Calculated properties

Formula; Case; Theory; Remark; lg(k_fwd/s⁻¹) at 200 °C; lg(k_fwd/s⁻¹) at 300 °C; lg(k_fwd/s⁻¹) at 400 °C
metal–ligand bond scission on Ir(211) (Ir(cyclo[CCHCHCHCH])(cod)* → Ir(cod)* + cyclo[CCHCHCHCH]*); cod: 1,5-cyclooctadiene; harmonic transition-state theory on optB88-vdW//rev-vdW-DF2; "the same calculation in rev-vdW-DF2 missed its lab check on barriers; an adsorbate's ring lies on the surface, and has nearly left its metal; no saddle, and the path may rise further"; 6.5; 7.6; 8.4
reaction Rh(cod)(Cp)* → Rh(Cp)* + cod* on Rh(111) precovered with 10.2 H per nm²; 1.57 nm² cell, cod: 1,5-cyclooctadiene; harmonic transition-state theory on rev-vdW-DF2; "this method missed its lab check on clean surfaces' barriers; DFT didn't follow the whole path; may be too fast, as any rise to the separated fragments isn't counted"; -2.6; 0.2; 2.3